Computed values

At the GGA-PBEsol level, Ga2SSe2 [I41md, No. 109] shows a hole eff. mass (directional harmonic avg.) of 0.382 mₑ, a polycrystalline shear modulus in the Voigt-Reuss-Hill approximation of 11.20 GPa, an E_VRH of 29.54 GPa, a second-order elastic constant C11 of 72.66 GPa, a second-order elastic constant C12 of 13.56 GPa and a second-order elastic constant C13 of 8.75 GPa.
According to DFT-LDA, CsHgInF6 [P312] (remark: doubtful) has a hole eff. mass (directional harmonic avg.) of 7.484 mₑ.
At the r²SCAN level, CsVOCl4 [C2] (remark: doubtful) shows a hole eff. mass (directional harmonic avg.) of 3.951 mₑ.
According to HSE, ZnCdHgO3 [P1] has a hole eff. mass (directional harmonic avg.) of 0.361 mₑ.
At the r²SCAN level, POBr [P4/nmm] shows a hole eff. mass (directional harmonic avg.) of 0.550 mₑ.
At the r2SCAN+rVV10 level, Ta4Rh4Ga2BiSb [I-4, No. 82] shows a hole eff. mass (directional harmonic avg.) of 0.805 mₑ.
At the AM05 level, BaCa3SbTe2Cl [Immm, No. 71] shows a hole eff. mass (directional harmonic avg.) of 0.310 mₑ.
According to HSE, MgMnSe2 [Cm] (remark: not the ground state) has a hole eff. mass (directional harmonic avg.) of 0.458 mₑ and a largest on-site spin moment of 4.590 Bohr magnetons.
According to GGA-PBEsol, lead antimonate [C2/m, No. 12] (remark: doubtful) has a hole eff. mass (directional harmonic avg.) of 2.437 mₑ.
According to r²SCAN, Cs2KAc3Te6 [C2/m, No. 12] has a hole eff. mass (directional harmonic avg.) of 0.534 mₑ, a Γ-point frequency of the computational cell's topmost phonon branch of 119.9 cm-1 and an alloy formation enthalpy from the R-3m parent compounds CsAcTe2 and KAcTe2 of 10.47 meV atom⁻¹.
According to GGA-PBEsol, Sc2InAl3N6 [P3m1, No. 156] has a hole eff. mass (directional harmonic avg.) of 0.642 mₑ, a polycrystalline shear modulus in the Voigt-Reuss-Hill approximation of 146.1 GPa, an E_VRH of 360.6 GPa, a second-order elastic constant C11 of 445.5 GPa and a second-order elastic constant C12 of 134.7 GPa.
At the r²SCAN level, AgCuMgSnTe4 [I-4, No. 82] shows a hole eff. mass (directional harmonic avg.) of 0.180 mₑ.
At the r²SCAN level, calcium thioaluminate [I422, No. 97] shows a hole eff. mass (directional harmonic avg.) of 1.152 mₑ, a polycrystalline shear modulus in the Voigt-Reuss-Hill approximation of 25.56 GPa, an E_VRH of 64.20 GPa, a second-order elastic constant C11 of 57.27 GPa and a second-order elastic constant C12 of 34.12 GPa.
According to DFT-LDA, Cs2PoBr2Cl4 [I4/mmm, No. 139] has a hole eff. mass (directional harmonic avg.) of 1.574 mₑ.
At the r²SCAN level, Zn2HfO4 [Imma, No. 74] shows a hole eff. mass (directional harmonic avg.) of 1.462 mₑ.
At the HSE level, Rh4S3OCl4 [P3m1, No. 156] (remark: doubtful) shows a hole eff. mass (directional harmonic avg.) of 2.122 mₑ.
At the mBJ level, barium sulfate [I41/amd, No. 141] (remark: doubtful) shows a hole eff. mass (directional harmonic avg.) of 8.359 mₑ.
According to r²SCAN, ordered Cd0.75Zn0.25S0.25Te0.75 [P3m1, No. 156] has a hole eff. mass (directional harmonic avg.) of 0.260 mₑ.
According to r²SCAN, KPbSeI [R3m] (remark: doubtful) has a hole eff. mass (directional harmonic avg.) of 1.325 mₑ.
At the vdW-DF3-opt1 level, Ag2TiCl6 [R-3, No. 148] shows a hole eff. mass (directional harmonic avg.) of 1.671 mₑ.
At the GGA-PBEsol level, ordered Cs0.5K0.5MgSb0.75As0.25 [I4mm, No. 107] shows a hole eff. mass (directional harmonic avg.) of 0.498 mₑ, a polycrystalline shear modulus in the Voigt-Reuss-Hill approximation of 12.36 GPa, an E_VRH of 30.80 GPa, a Γ-point frequency of the computational cell's topmost phonon branch of 280.9 cm-1, an alloy formation enthalpy from the P4mm parent compounds CsKMg2Sb2 and CsKMg2As2 of 9.329 meV atom⁻¹ and a Poisson's ratio (Voigt–Reuss–Hill average) of 0.246.
At the r²SCAN level, Ga2CrN3 [C2/m] (remark: doubtful) shows a hole eff. mass (directional harmonic avg.) of 1.026 mₑ.
At the r²SCAN level, ordered BaCaSi0.5Ge0.5Te4 [Pm, No. 6] shows a hole eff. mass (directional harmonic avg.) of 0.452 mₑ.
According to r²SCAN, CsYTe2 [P63/mmc, No. 194] has a hole eff. mass (directional harmonic avg.) of 0.466 mₑ.